Formula; System; Method; Remark; Mean H-N ICOHP for added hydrogen bonded to 1 N [eV]; Average covalent bond order ICOBI between H and N for newly added H bonded to 1 N
GaN(10-10):OH,H (one OH per top Ga, one H per top N) + 4.1 HCl nm⁻²; 0.99 nm² supercell; r2SCAN+rVV10; "a rebuilt layer, which a real surface needn't reach; from a provisional projection"; -9.35; 0.82